First-principles data

A Zn atom (bonded to 4 O at 1.91 to 2.02 Å) in amorphous InGaZnO4 (a-InGaZnO4) (pristine structure from quench run 2) was studied in DFT (r2SCAN) (remark: such values missed their lab check; a learned potential made the glass), where its electric quadrupole interaction constant C_Q(⁶⁷Zn) equals 21.4 MHz and its asymmetry η_Q of the quadrupole coupling tensor equals 0.43.
Within DFT (r2SCAN), a Zn atom (bonded to 4 O at 1.91 to 2.06 Å) (the higher in coupling of 2 such) in amorphous indium zinc oxide with an atomic In:Zn ratio of 1:3 (pristine structure from quench run 4) (remark: such values missed their lab check; a learned potential made the glass) is found to have an electric quadrupole interaction constant C_Q(⁶⁷Zn) of 18.2 MHz and an asymmetry η_Q of the quadrupole coupling tensor of 0.73.